Computed values

With DFT-LDA, we obtain for a sheet of WSe2 a ΔHf of -0.56 eV/atom.
With DFT (PBEsol), we obtain for InBNSb [R3m] a ΔHf of 0.09 eV/atom.
With PET-MAD-S 1.6 (machine-learned potential), we obtain for tungsten aluminum boride MAB phase a ΔHf of -0.34 eV/atom.
Calculations on a sheet of SnZnTe2 with PBE+D3(BJ) yield a ΔHf of -0.10 eV/atom.